Computed values

Task: estimate the DFT (LDA) result for Pd₈Sn₂As (space group P4/mmm, No. 123).
Answer: density 11.42 g/cm³, energy above competing phases -7 meV/atom and states at Fermi level 0.42 per eV per atom

Task: estimate the optB86b-vdW result for Al₁₆As₁₅PS₄₈ (space group Cm, No. 8).
Answer: volume 21.4 Å³/atom